Relaxed structures from a DFT study of randomly placed Sb atoms on Cu sites in Cu (Fm-3m); 2.9 per 100 lattice sites

They can include metastable forms, forms that only their symmetry keeps from distorting, and reference structures, such as a clean host or a free molecule. Many lattices were held, and may come from another functional. Learned potentials proposed many of the starting structures, and made any amorphous part.

A periodic cell (202 Cu and 6 Sb atoms), relaxed in PBEsol with the lattice free:
208
Lattice="3.6007 -8.9807 8.9855 3.6023 -7.1935 -10.7922 12.5904 5.3849 0.0011" pbc="T T T"
Cu 12.573 -3.509 -8.955
Cu 14.396 -1.752 -8.961
Cu 5.329 -7.114 -8.933
Cu 10.848 -5.362 -8.928
Cu 9.044 -3.517 -8.932
Cu 16.201 -3.538 -8.95
Cu 7.229 -5.243 -8.848
Cu 3.588 -7.183 -7.167
Cu 5.415 -5.371 -7.184
Cu 9.047 -5.384 -7.156
Cu 10.813 -3.579 -7.161
Cu 7.239 -3.539 -7.164
Cu 12.586 -1.778 -7.179
Cu 14.372 0.017 -7.192
Cu 5.333 -9.006 -7.103
Cu 9.083 -9.017 -7.106
Cu 7.225 -7.156 -7.135
Cu 10.822 -7.218 -7.132
Cu 12.546 -5.413 -7.08
Cu 16.234 -5.441 -7.091
Cu 14.384 -3.565 -7.119
Cu 3.654 -5.419 -5.478
Cu 5.458 -3.6 -5.455
Cu 12.513 0.012 -5.462
Cu 9.003 -10.807 -5.385
Cu 7.207 -9.014 -5.38
Cu 10.815 -9.02 -5.353
Cu 5.422 -7.203 -5.392
Cu 9.015 -7.212 -5.373
Cu 16.182 -7.225 -5.358
Cu 7.232 -5.403 -5.409
Cu 10.792 -5.416 -5.356
Cu 9.023 -3.605 -5.403
Cu 12.578 -3.613 -5.37
Cu 16.18 -3.618 -5.355
Cu 14.37 -1.856 -5.422
Cu 7.253 -1.79 -5.436
Cu 10.79 -1.805 -5.408
Cu 5.395 -10.815 -5.349
Cu 12.594 -7.23 -5.345
Cu 14.39 -5.422 -5.348
Cu 3.695 -3.668 -3.781
Cu 5.498 -1.822 -3.722
Cu 7.257 -0.044 -3.693
Cu 8.977 -12.541 -3.608
Cu 7.197 -10.782 -3.595
Cu 10.785 -10.784 -3.588
Cu 14.418 -10.745 -3.594
Cu 5.416 -9.007 -3.598
Cu 9.002 -9.011 -3.596
Cu 12.597 -9.008 -3.572
Cu 16.206 -8.975 -3.58
Cu 3.661 -7.253 -3.597
Cu 7.222 -7.226 -3.614
Cu 10.796 -7.219 -3.58
Cu 14.392 -7.209 -3.575
Cu 17.978 -7.182 -3.581
Cu 5.458 -5.436 -3.629
Cu 9.001 -5.43 -3.605
Cu 12.587 -5.418 -3.586
Cu 16.185 -5.408 -3.576
Cu 7.241 -3.636 -3.638
Cu 10.772 -3.642 -3.598
Cu 14.38 -3.63 -3.586
Cu 12.508 -1.885 -3.593
Cu 9.018 -1.834 -3.632
Cu 10.773 -0.019 -3.629
Sb 14.353 -0.024 -3.612
Cu 12.488 1.857 -3.635
Sb 3.583 -1.959 -1.944
Cu 5.443 -0.049 -1.907
Cu 8.855 -14.216 -1.785
Cu 7.153 -12.506 -1.782
Cu 10.793 -12.538 -1.784
Cu 5.39 -10.761 -1.793
Cu 8.997 -10.78 -1.788
Cu 12.599 -10.765 -1.78
Cu 16.235 -10.72 -1.787
Cu 19.758 -10.734 -1.787
Cu 7.212 -9.003 -1.8
Cu 10.797 -9.001 -1.794
Cu 14.4 -8.978 -1.791
Cu 18.004 -8.942 -1.778
Cu 5.435 -7.228 -1.81
Cu 9.007 -7.225 -1.805
Cu 12.591 -7.199 -1.8
Cu 16.195 -7.18 -1.789
Cu 3.663 -5.459 -1.785
Cu 7.24 -5.462 -1.817
Cu 10.786 -5.429 -1.804
Cu 14.386 -5.402 -1.797
Cu 5.51 -3.715 -1.83
Cu 8.993 -3.655 -1.818
Cu 12.568 -3.643 -1.8
Cu 16.197 -3.611 -1.798
Cu 7.252 -1.852 -1.845
Cu 10.76 -1.878 -1.808
Cu 14.372 -1.892 -1.759
Cu 9.056 -0.073 -1.825
Cu 12.474 -0.07 -1.76
Cu 10.779 1.799 -1.819
Cu 12.522 3.629 -1.825
Cu 14.461 -12.45 -1.747
Cu 14.24 1.751 -1.745
Cu 7.17 -14.315 0.041
Cu 8.987 -12.521 0.031
Cu 7.197 -10.751 0.013
Cu 10.805 -10.77 0.011
Cu 14.412 -10.724 0.015
Cu 5.405 -8.977 -0.003
Cu 9.013 -8.993 0.002
Cu 12.593 -8.976 -0.012
Cu 16.201 -8.953 0.001
Cu 3.604 -7.211 -0.014
Cu 7.224 -7.221 -0.002
Cu 10.801 -7.201 -0.012
Cu 14.385 -7.176 -0.02
Cu 17.982 -7.153 0.015
Cu 5.439 -5.458 -0.01
Cu 9.015 -5.438 -0.007
Cu 12.578 -5.4 -0.015
Cu 16.185 -5.38 -0.011
Cu 3.602 -3.747 -0.01
Cu 7.245 -3.677 -0.014
Cu 10.768 -3.638 -0.005
Cu 14.381 -3.616 -0.008
Cu 5.532 -1.885 -0.025
Cu 8.976 -1.864 -0.005
Cu 12.557 -1.862 -0.009
Cu 1.654 -1.809 0.003
Cu 7.231 -0.058 0.026
Cu 10.737 -0.105 -0.019
Cu 14.362 -0.075 -0.004
Sb 3.595 0.347 -0.013
Cu 12.552 1.743 -0.026
Cu 9.001 1.812 0.01
Cu 10.794 3.67 -0.02
Cu 5.504 1.989 0.109
Cu 7.199 -12.545 1.802
Cu 9.011 -10.755 1.799
Cu 5.386 -10.742 1.774
Cu 12.626 -10.749 1.794
Cu 7.207 -8.972 1.79
Cu 10.818 -8.976 1.783
Cu 14.387 -8.959 1.76
Cu 5.4 -7.194 1.784
Cu 9.023 -7.197 1.789
Cu 12.595 -7.171 1.767
Cu 16.17 -7.16 1.759
Cu 3.588 -5.447 1.799
Cu 7.236 -5.439 1.79
Cu 10.799 -5.393 1.784
Cu 14.376 -5.371 1.757
Cu 1.707 -3.709 1.802
Cu 5.482 -3.719 1.787
Cu 8.991 -3.628 1.795
Cu 12.577 -3.6 1.779
Cu 16.183 -3.58 1.77
Cu 7.215 -1.852 1.818
Cu 10.758 -1.854 1.804
Cu 14.385 -1.833 1.78
Cu 8.93 -0.083 1.833
Cu 12.596 -0.135 1.802
Sb 3.608 -1.942 1.907
Cu 5.513 0.037 1.863
Sb 10.789 1.767 1.861
Cu 7.195 -10.757 3.547
Cu 10.827 -7.173 3.55
Cu 14.385 -7.156 3.532
Cu 17.954 -7.122 3.506
Cu 16.149 -5.355 3.532
Cu 5.378 -8.957 3.552
Cu 9.018 -8.972 3.555
Cu 12.63 -8.971 3.551
Cu 3.584 -7.177 3.577
Cu 7.192 -7.173 3.558
Cu 5.401 -5.409 3.589
Cu 9.016 -5.38 3.567
Cu 12.602 -5.356 3.554
Cu 7.21 -3.615 3.593
Cu 10.792 -3.581 3.578
Cu 14.381 -3.571 3.561
Cu 8.981 -1.83 3.622
Cu 12.581 -1.825 3.606
Cu 14.364 -0.054 3.615
Cu 3.582 -3.727 3.705
Cu 10.773 -0.096 3.684
Cu 5.292 -10.737 5.289
Cu 7.182 -8.924 5.301
Cu 8.968 -7.159 5.282
Cu 12.675 -7.16 5.295
Cu 7.199 -5.342 5.337
Cu 10.82 -5.304 5.316
Cu 16.152 -3.552 5.348
Cu 5.371 -7.158 5.351
Cu 3.583 -5.42 5.422
Cu 14.377 -5.338 5.35
Cu 9 -3.581 5.387
Cu 12.604 -3.563 5.381
Cu 10.793 -1.822 5.425
Cu 14.378 -1.789 5.394
Cu 7.184 -7.03 7.039
Cu 5.29 -8.904 7.127
Sb 10.821 -7.14 7.137
Cu 3.565 -7.136 7.19
Cu 8.967 -5.279 7.183
Cu 12.676 -5.284 7.181
Cu 14.407 -3.527 7.184

A periodic cell (202 Cu and 6 Sb atoms), relaxed in PBEsol with the lattice free:
208
Lattice="3.5888 -7.1909 -10.802 -10.7997 3.6024 -7.217 7.1936 10.7985 -3.6034" pbc="T T T"
Cu -0.027 7.206 -21.596
Cu -3.599 1.808 -19.78
Cu -1.844 3.62 -19.779
Cu -0.049 5.419 -19.783
Cu -5.432 -1.782 -17.984
Cu -3.626 0.001 -17.971
Cu -1.85 1.798 -17.969
Cu -3.625 3.605 -18.011
Cu -0.047 3.603 -17.985
Cu -1.842 5.406 -18.014
Cu 1.751 5.4 -17.982
Cu 5.394 5.398 -17.96
Cu -0.057 7.203 -18.017
Cu -1.868 7.2 -16.257
Cu 1.762 7.187 -16.266
Cu -0.081 9.012 -16.284
Cu -5.449 -3.597 -16.178
Cu -7.233 -1.797 -16.219
Cu -3.646 -1.793 -16.168
Cu -5.437 0.008 -16.214
Cu -1.848 0.001 -16.161
Cu 1.808 0.003 -16.155
Cu -3.635 1.807 -16.214
Cu -0.027 1.807 -16.197
Cu 3.621 1.798 -16.181
Cu -1.841 3.603 -16.228
Cu 1.788 3.593 -16.216
Cu 5.404 3.595 -16.196
Cu -3.641 5.401 -16.248
Cu -0.047 5.389 -16.24
Cu 3.596 5.39 -16.229
Cu 1.702 9.014 -14.577
Cu -7.252 0.009 -14.467
Cu -5.444 1.819 -14.468
Cu -3.645 3.617 -14.47
Cu -0.016 3.593 -14.455
Cu 1.789 5.339 -14.499
Cu -1.849 5.381 -14.472
Cu -3.659 7.188 -14.471
Cu -0.103 7.19 -14.534
Cu 3.661 7.186 -14.503
Cu -1.873 9.013 -14.489
Cu -3.625 -3.601 -14.397
Cu -5.45 -1.798 -14.428
Cu -1.808 -1.772 -14.382
Cu 1.814 -1.767 -14.366
Cu -3.634 0.019 -14.437
Cu 0.011 0.033 -14.414
Cu 3.621 0.014 -14.385
Cu -1.818 1.823 -14.444
Cu 1.81 1.815 -14.428
Cu 5.413 1.8 -14.395
Cu 3.617 3.594 -14.433
Cu 7.186 3.606 -14.401
Cu 5.409 5.394 -14.433
Cu -0.005 -3.579 -14.346
Cu -0.049 9.069 -12.766
Cu -3.614 -1.833 -12.697
Cu -5.488 0.031 -12.731
Cu -1.74 0.046 -12.685
Cu -7.231 1.811 -12.681
Cu -3.633 1.883 -12.719
Cu -5.454 3.616 -12.673
Cu -1.822 3.601 -12.68
Cu -0.059 5.335 -12.674
Cu -3.657 5.38 -12.676
Cu -1.869 7.135 -12.72
Cu -5.444 7.184 -12.652
Sb 1.802 7.212 -12.66
Cu -3.739 9.002 -12.728
Cu -1.861 10.918 -12.746
Cu -0.006 -5.399 -12.578
Cu -1.784 -3.593 -12.629
Cu 1.802 -3.577 -12.575
Cu 0.02 -1.77 -12.616
Cu 3.605 -1.764 -12.574
Cu 1.805 0.034 -12.619
Cu 5.408 0.009 -12.593
Cu 0.018 1.838 -12.645
Cu 3.61 1.807 -12.626
Cu 7.187 1.808 -12.594
Cu 1.819 3.588 -12.649
Cu 5.413 3.591 -12.624
Cu 8.97 3.609 -12.599
Cu 3.671 5.342 -12.635
Cu 7.188 5.396 -12.624
Cu 5.44 7.185 -12.632
Sb -1.883 9.098 -10.953
Cu -7.258 0.044 -10.901
Cu -9.027 1.837 -10.87
Cu -5.488 1.879 -10.879
Cu -3.642 3.634 -10.873
Cu -1.825 5.323 -10.898
Cu -3.724 7.12 -10.862
Cu 1.79 -5.397 -10.799
Cu 0.014 -3.603 -10.827
Cu 3.586 -3.586 -10.797
Cu -1.719 -1.831 -10.84
Cu 1.791 -1.78 -10.82
Cu 5.39 -1.792 -10.793
Sb -3.591 0.039 -10.844
Cu 0.027 0.039 -10.835
Cu 3.593 0.014 -10.825
Cu 1.817 1.817 -10.837
Cu 5.394 1.8 -10.826
Cu -1.731 1.917 -10.846
Cu -7.245 3.615 -10.841
Cu 0.04 3.62 -10.845
Cu 3.626 3.588 -10.836
Cu 7.175 3.602 -10.82
Cu 1.854 5.34 -10.794
Cu -5.469 5.383 -10.845
Cu 5.411 5.394 -10.82
Cu 8.952 5.405 -10.829
Cu 0.003 7.124 -10.787
Cu 3.681 7.194 -10.766
Cu 7.19 7.197 -10.827
Cu -5.43 8.996 -10.8
Cu -0.009 10.819 -10.779
Cu -3.729 10.888 -10.799
Cu -1.853 12.614 -10.793
Cu 1.83 9.031 -10.736
Cu -7.28 1.823 -9.071
Cu 3.615 1.797 -9.05
Cu -5.479 3.641 -9.066
Cu 1.779 -3.6 -9.031
Cu -3.485 -1.798 -8.958
Cu 0.015 -1.803 -9.037
Cu 3.574 -1.792 -9.037
Cu -5.471 -0.029 -9.037
Cu -1.711 0.037 -8.983
Cu 1.802 0.011 -9.047
Cu 5.375 0.001 -9.035
Cu 0.032 1.842 -9.043
Cu -3.533 1.943 -9.036
Cu -9.018 3.602 -8.992
Cu 1.863 3.582 -9.028
Cu 5.385 3.598 -9.037
Cu -1.759 3.652 -9.004
Cu -3.728 5.307 -9.014
Cu 0.138 5.329 -9.003
Cu -7.216 5.409 -8.974
Cu 3.618 5.399 -9.021
Cu 7.164 5.407 -9.03
Cu -5.445 7.182 -8.981
Cu 1.85 7.195 -8.977
Cu 5.405 7.205 -9.007
Cu 3.622 8.984 -8.975
Cu -3.705 9.018 -8.937
Cu 0.059 9.009 -8.926
Cu -1.838 10.841 -8.933
Cu 1.825 10.754 -8.898
Cu -0.07 12.602 -8.917
Sb -1.823 7.01 -8.833
Cu 0.031 -0.038 -7.265
Cu 3.586 -0.002 -7.258
Cu 1.872 1.805 -7.282
Cu -1.749 -1.81 -7.198
Cu 1.788 -1.806 -7.249
Cu -3.512 -0.038 -7.178
Sb -5.381 1.832 -7.176
Cu -1.81 1.846 -7.243
Cu 5.365 1.794 -7.246
Cu 3.619 3.601 -7.228
Cu -7.29 3.651 -7.169
Cu 0.077 3.651 -7.232
Cu -5.447 5.395 -7.156
Cu 1.873 5.4 -7.181
Cu 5.362 5.404 -7.25
Cu 3.617 7.204 -7.194
Cu 7.157 7.221 -7.24
Cu 1.836 8.981 -7.152
Cu 5.393 8.996 -7.188
Cu 0.002 10.787 -7.166
Cu 3.615 10.78 -7.155
Cu -3.551 3.683 -7.145
Cu -3.706 7.173 -7.086
Cu 0.112 7.172 -7.088
Cu -1.804 9.023 -7.12
Cu -1.745 5.291 -7.009
Cu 1.762 -3.584 -5.442
Cu -0.001 -1.806 -5.417
Cu -1.823 -0.054 -5.371
Cu 1.851 -0.044 -5.443
Sb 0.033 1.816 -5.377
Cu 3.597 1.801 -5.425
Cu 1.905 3.666 -5.376
Cu 3.644 5.414 -5.389
Cu 1.862 7.189 -5.354
Cu 5.373 7.222 -5.407
Cu 3.609 8.997 -5.378
Cu 7.164 9.013 -5.391
Cu 5.394 10.79 -5.367
Cu -3.547 1.795 -5.292
Cu -1.836 3.628 -5.282
Cu -5.407 3.657 -5.297
Cu -3.611 5.411 -5.329
Cu 0.067 5.402 -5.326
Cu 3.618 3.605 -3.574
Cu 1.851 5.412 -3.553
Cu 3.626 7.202 -3.571
Cu 5.367 9.028 -3.578
Cu -0.002 -0.046 -3.53
Cu -1.824 1.793 -3.483
Cu 1.865 1.815 -3.516
Cu 0.038 3.663 -3.489
Cu 1.824 3.612 -1.752
Cu 0.013 1.799 -1.747

A periodic cell (202 Cu and 6 Sb atoms), relaxed in PBEsol with the lattice free:
208
Lattice="-0.0103 7.1852 10.7949 -0.0095 -10.7732 7.1934 14.3975 0.0024 -0.0153" pbc="T T T"
Sb 3.765 -1.788 1.647
Cu 10.696 -1.794 1.726
Cu 14.383 -1.796 1.667
Cu 1.759 0.089 1.746
Cu 12.556 0.055 1.728
Cu 7.228 -1.784 1.775
Cu 8.972 0.015 1.783
Cu 5.523 0.095 1.786
Cu 1.849 -5.39 3.606
Cu 5.472 -5.389 3.593
Cu 8.958 -5.401 3.597
Cu 14.365 -3.764 3.611
Cu 3.686 -3.669 3.644
Cu 7.226 -3.597 3.602
Cu 10.673 -3.634 3.605
Cu 5.498 -1.791 3.648
Cu 8.958 -1.787 3.602
Sb 12.544 -1.799 3.608
Cu 7.231 0.019 3.612
Cu 10.695 0.064 3.601
Cu 14.348 0.183 3.605
Cu 1.817 1.817 3.612
Cu 5.46 1.802 3.614
Cu 8.979 1.824 3.607
Cu 12.512 1.821 3.602
Cu 12.497 -5.352 3.673
Cu 3.668 0.085 3.652
Sb 1.685 -1.792 3.771
Cu 5.453 -7.166 5.391
Cu 8.965 -7.189 5.4
Cu 12.528 -7.179 5.424
Cu 3.652 -5.396 5.434
Cu 7.214 -5.391 5.403
Cu 10.722 -5.392 5.426
Cu 5.449 -3.6 5.415
Cu 8.959 -3.597 5.42
Cu 7.217 -1.792 5.418
Cu 5.44 0.012 5.414
Cu 8.974 0.016 5.417
Cu 3.633 1.809 5.439
Cu 7.213 1.806 5.406
Cu 10.756 1.815 5.416
Cu 5.43 3.585 5.413
Cu 12.548 3.595 5.406
Cu 1.811 -7.095 5.483
Cu 14.356 -5.389 5.478
Cu 1.802 -3.692 5.525
Cu 12.536 -3.641 5.501
Cu 3.683 -1.796 5.469
Cu 10.698 -1.794 5.475
Cu 1.785 0.112 5.511
Cu 12.551 0.074 5.487
Cu 14.355 1.835 5.45
Cu 1.8 3.526 5.481
Cu 14.306 -1.793 5.625
Cu 1.796 -8.97 7.154
Cu 5.455 -8.955 7.173
Cu 8.981 -8.969 7.178
Cu 12.526 -8.971 7.174
Cu 3.647 -7.194 7.196
Cu 7.214 -7.18 7.193
Cu 10.739 -7.189 7.194
Cu 14.352 -7.197 7.186
Cu 5.444 -5.398 7.195
Cu 8.965 -5.396 7.21
Cu 12.52 -5.418 7.21
Cu 3.649 -3.598 7.209
Cu 7.2 -3.601 7.206
Cu 10.728 -3.609 7.22
Cu 1.823 -1.778 7.223
Cu 5.439 -1.793 7.203
Cu 8.957 -1.799 7.216
Cu 3.635 0.009 7.2
Cu 7.203 0.007 7.192
Cu 10.745 0.017 7.214
Cu 14.368 0.047 7.245
Cu 5.431 1.795 7.189
Cu 8.98 1.811 7.188
Cu 12.55 1.834 7.222
Cu 3.628 3.59 7.215
Cu 7.216 3.593 7.176
Cu 10.763 3.61 7.187
Cu 14.364 3.611 7.21
Cu 1.813 -5.414 7.252
Cu 14.362 -3.625 7.251
Cu 12.508 -1.794 7.268
Cu 1.802 1.822 7.25
Cu 14.343 -8.958 8.941
Cu 1.801 -7.28 8.919
Cu 3.692 -5.409 8.945
Cu 14.304 -5.438 8.936
Cu 1.823 -3.545 8.93
Cu 14.38 -1.793 8.948
Cu 5.442 3.576 8.95
Cu 7.25 5.399 8.923
Cu 3.633 -8.975 8.975
Cu 10.738 -8.971 8.978
Cu 7.235 -8.945 8.989
Cu 5.436 -7.201 8.988
Cu 8.978 -7.173 8.998
Cu 12.528 -7.205 8.974
Cu 7.191 -5.397 9
Cu 10.75 -5.405 8.993
Cu 5.426 -3.592 8.988
Cu 8.96 -3.612 8.998
Cu 12.535 -3.626 8.969
Cu 3.64 -1.785 8.97
Cu 7.196 -1.801 8.988
Cu 10.725 -1.809 8.983
Cu 1.823 0.005 8.963
Cu 5.427 0.001 8.972
Cu 8.96 0.004 8.97
Cu 12.551 0.018 8.962
Cu 3.636 1.779 8.953
Cu 7.209 1.794 8.963
Cu 10.748 1.817 8.968
Cu 14.377 1.829 8.966
Cu 1.8 3.601 8.972
Cu 8.985 3.599 8.959
Cu 12.551 3.622 8.97
Cu 3.634 5.39 8.965
Cu 10.752 5.397 8.977
Cu 14.357 5.392 8.973
Cu 5.552 5.394 10.642
Cu 14.326 -3.577 10.716
Cu 1.821 -1.78 10.736
Cu 12.543 -1.847 10.68
Cu 0.036 0.008 10.686
Cu 3.631 0.016 10.745
Cu 10.703 -0.001 10.708
Cu 1.815 1.8 10.716
Cu 5.441 1.78 10.748
Cu 12.556 1.855 10.686
Cu 3.638 3.512 10.677
Cu 7.224 3.577 10.742
Cu 14.377 3.6 10.728
Cu 1.762 5.382 10.709
Cu 12.542 5.391 10.75
Cu 3.683 -7.256 10.799
Cu 14.299 -7.265 10.786
Cu 7.197 -7.175 10.8
Cu 10.753 -7.178 10.791
Sb 1.799 -5.436 10.765
Cu 5.423 -5.397 10.793
Cu 8.969 -5.39 10.789
Cu 12.542 -5.411 10.774
Cu 7.184 -3.598 10.786
Cu 10.754 -3.613 10.767
Cu 3.673 -3.543 10.771
Cu 5.433 -1.776 10.767
Cu 8.961 -1.814 10.77
Cu 7.208 -0.004 10.763
Cu 8.971 1.798 10.752
Cu 10.74 3.606 10.756
Cu 8.957 5.398 10.751
Cu 14.376 -1.867 12.471
Cu 3.673 -1.764 12.521
Cu 1.828 0.077 12.496
Cu 0.034 1.834 12.532
Cu 1.788 3.529 12.524
Cu 12.555 3.552 12.509
Cu 8.979 -7.169 12.586
Cu 3.666 -5.405 12.649
Cu 7.19 -5.385 12.586
Cu 10.765 -5.383 12.572
Cu 14.313 -5.407 12.623
Cu 1.813 -3.602 12.584
Cu 5.418 -3.587 12.581
Cu 8.963 -3.607 12.568
Cu 12.548 -3.615 12.56
Cu 10.707 -1.861 12.564
Cu 7.195 -1.795 12.567
Cu 5.433 0.021 12.559
Cu 8.965 -0.015 12.566
Sb 12.561 0.011 12.559
Cu 3.64 1.796 12.555
Cu 7.231 1.771 12.564
Cu 10.683 1.852 12.564
Cu 5.515 3.509 12.563
Cu 8.94 3.603 12.565
Cu 1.789 -5.4 14.412
Cu 5.433 -5.389 14.392
Cu 8.989 -5.377 14.355
Cu 12.532 -5.386 14.387
Cu 3.664 -3.62 14.387
Cu 7.2 -3.579 14.359
Cu 10.756 -3.599 14.375
Cu 14.309 -3.643 14.381
Cu 5.436 -1.772 14.362
Cu 8.967 -1.805 14.371
Cu 12.531 -1.842 14.432
Sb 1.779 -1.739 14.397
Cu 7.203 -0.004 14.373
Cu 10.69 -0.002 14.436
Cu 3.692 0.082 14.38
Cu 14.357 0.132 14.474
Cu 5.44 -3.562 16.146
Cu 1.776 -3.628 16.211
Cu 8.977 -3.577 16.16
Cu 12.535 -3.6 16.187
Cu 7.203 -1.781 16.164
Cu 10.741 -1.799 16.185
Cu 14.295 -1.779 16.228
Cu 3.681 -1.74 16.196
Cu 14.346 -3.575 17.946
Cu 3.625 -3.495 17.884
Cu 7.219 -3.559 17.951
Cu 10.735 -3.586 17.967
